{"compound": "(110)-oriented Ti4FePd3 surface", "space_group": "P4/mmm, #123", "system": "6.0 Å film", "method": "GGA-PBEsol", "work function Φ [eV]": 4.19}
{"compound": "(001)-oriented Ta2W surface", "space_group": "I4/mmm, #139", "system": "14.6 Å film", "method": "HSE", "average DOS within approximately ±0.2 eV of the Fermi level [states/eV per atom]": 0.624}
{"compound": "V4W3Mn", "space_group": "P4/mmm, #123", "method": "PET-OMat-S (machine-learned potential)", "remark": "without LO-TO splitting", "highest phonon wavenumber at q = 0 (without LO–TO splitting) [cm^-1]": 336}
{"compound": "SrCaGeS4", "space_group": "Fdd2, #43", "method": "r²SCAN", "cell volume per atom [A^3/atom]": 26.3}
{"compound": "(110)-oriented LaNi3Zn2 surface", "space_group": "Cmcm, #63", "system": "6.1 Å film", "method": "vdW-DF3-opt2", "work function Φ [eV]": 3.66}
{"compound": "ScAlNb2O8", "space_group": "Cm, #8", "system": "nitrogen substituting for oxygen (site 5 of 8), 1 in 32", "method": "HSE", "theoretical widest gap in the density of states around EF [eV]": 2.269, "theoretical energy separation between the highest filled and lowest empty states [eV]": 2.269, "net magnetic moment of the simulation cell (spin only) [μB]": 1, "largest local magnetic moment (spin contribution) [μB]": 0.646}
{"compound": "(110)-oriented YScZnIn surface", "space_group": "F-43m, #216", "system": "7.5 Å film", "method": "HSE", "theoretical band gap [eV]": 0.00}
{"compound": "(010)-oriented TiNi2CuAl2 surface", "space_group": "Amm2, #38", "system": "4.2 Å film", "method": "DFT-LDA", "average DOS within approximately ±0.2 eV of the Fermi level [states/eV per atom]": 0.885}